compound  symmetry  case  observed  method  remark  result
orthorhombic InAl5P6  C222  (001) biaxial strain, ε = -1.5%  -  r2SCAN  -  first-shell P bond distance (max.) 2.513 Å; relative change in the (001) interplanar spacing 1.478 %
monoclinic Ge3As2Sb  C2/m  (001) biaxial strain, ε = -1.5%  -  r2SCAN+D3(BJ)  -  E_strained − E_unstrained 4.130 meV per atom; direction-averaged in-plane stress σ_ip (positive for tension) -1.712 GPa
rhombohedral manganese metagermanate  R32  -  -  PBEsol  not the ground state  bulk modulus 189 GPa
hexagonal InNbCN  P-6m2  -  -  PBEsol  -  N(E) within ~0.2 eV of E_F 0.601 states/eV per atom
tetragonal Y4HfAu5  P4/mmm  -  -  HSE06  doubtful: it includes the strain energy of another functional's geometry  ΔH_f -0.80 eV/atom
hexagonal Mo4AgGeC2  P-6m2  -  -  r2SCAN  -  N(E) within ~0.2 eV of E_F 0.505 states/eV per atom; shear modulus (VRH average) 78.81 GPa; Young's modulus (Voigt–Reuss–Hill average) 209.1 GPa; elastic tensor component C11 319.1 GPa; elastic tensor component C12 117.0 GPa; elastic tensor component C13 162.7 GPa
Cs2Rh2NiS4  Cmme  -  -  r2SCAN  -  ΔH_f -0.86 eV/atom
fcc argon  Fm-3m  P = 3 GPa  Ar (solid, Fm-3m) at ambient pressure: electron mass = 0.5 m_e (from Wannier series of Xe impurity, impurity exciton spectra)  vdW-DF3-opt1  -  electron effective mass 0.47 m0
trigonal PbHf5C3Ge3  P3m1  -  -  PET-MAD-S 1.6 (machine-learned potential)  -  volume per atom 20.4 Å3/atom
orthorhombic TiRu4Ge3  Pmmm  -  -  AM05  -  N(E) within ~0.2 eV of E_F 0.210 states/eV per atom
tetragonal Rb2VBr5  I4mm  uniaxial [001] strain of -1.6%  -  r2SCAN  -  a 7.908 Å; cell parameter along the c axis 9.323 Å; mass per unit volume 3.540 g/cm^3; average distance from each atom to its closest neighbor 2.753 Å; shortest V–neighbor distance in the first coordination shell 2.344 Å; first-shell V bond distance (max.) 2.519 Å
tetragonal MgHgPb2P4  I-4  -  -  PBEsol  -  ΔH_f 0.07 eV/atom
PbS  Amm2  +1.5% biaxial strain in the (001) plane, other dimensions held  unstrained PbS (galena, Fm-3m): band gap = 0.4 eV  sX-LDA  -  calculated energy gap 0.49 eV
trigonal W3NbAl2N2  P3m1  -  -  LDA  -  N(E) within ~0.2 eV of E_F 0.683 states/eV per atom
triclinic C10H6Br2AgI4N2  P-1  using the C10H6Br2CuI4N2 cell parameters  -  HSE06+D3(BJ)  doubtful: a missing or small moment may come from starting with too little spin, or none  N(E) within ~0.4 eV of E_F 0.112 states/eV per atom
cubic Ta3Zn  Pm-3n  using the Ta3Au cell parameters  -  PET-MAD-S 1.6 (machine-learned potential)  -  shear modulus (VRH average) 53.39 GPa; Young's modulus (Voigt–Reuss–Hill average) 141.0 GPa; elastic tensor component C11 246.3 GPa; elastic tensor component C12 72.83 GPa; elastic tensor component C44 38.17 GPa; polycrystalline Poisson's ratio ν (Hill average) 0.320